First-principles data

| Crystal | Symmetry | Case | Method | Remark | Isotropic component of the ⁹¹Zr hyperfine tensor [MHz] |
|---|---|---|---|---|---|
| monoclinic ZrO2 | P21/c | F on O's site next to Y on Zr's site, charge -1, spin 1/2, on the O site with 3 Zr at a mean 2.09 Å, about C1 symmetry, nucleus: Zr with 7 O at 2.08 to 2.26 Å, 3.24 Å from the atom with the most spin | DD-PBE0 on HSE06 geometries | hardly checked against measurements for such a metal; much of the isotropic part may be the PAW potential's error; the isotropic part is numerically unsure by about 3 MHz; the orbital term is left out, and may be large; the isotropic part lacks core polarization | 30.1 |